Crystal  System  Method  Remark  Result
TiN(111) with a full NH adlayer extending the nitrogen sublattice  I atom (bonded to Hf; accepting an H bond from N; one of 4 alike) of intact adsorbed HfI4, 1.08 nm⁻² coverage  r²SCAN on r²SCAN+rVV10 geometries  an idealized termination  Q_Bader of I (ground state) -0.55 e; q_Bader(I) with the core hole (hole charge included) 0.04 e; adsorbate Bader electron gain in the core-hole state (overstates charge transfer) 0.53; initial-state I 3d5/2 CLS range over like atoms (max − min) 0.08 eV
Si(100)-(2×1), with one Cl on each dimer atom  I atom (bonded to Si of the surface) of reacted TiI4 (split into ClI3Ti (with Cl from the slab, with no bond to the surface) and I (on Si)), coverage 0.85 per nm²  r²SCAN on r²SCAN+rVV10 geometries  other products may be lower  Q_Bader of I (ground state) -0.47 e; q_Bader(I) with the core hole (hole charge included) 0.10 e; adsorbate Bader electron gain in the core-hole state (overstates charge transfer) 0.33